compound & space group & theory & near-Fermi-level density of states (DOS, window half-width ≈ 0.2 eV) [states/eV per atom] & spin polarisation near the Fermi level [%] & highest spin moment of any atom [μ_B] \\
\hline
tetragonal LaTi₂Ga₂ & I4/mmm, #139 & GGA-PBEsol & 1.133 & 7.79 & 0.589 \\